DFT results

InP0.244As0.756 in #216, random solid solution by r2SCAN+rVV10 => avg. NN spacing (In–P) 2.56 Å, avg. NN spacing (In–As) 2.63 Å
YZr2N3 in #139, (101)-oriented surface, N-terminated, with Zr, N and Zr beneath by r2SCAN => work function 3.41 eV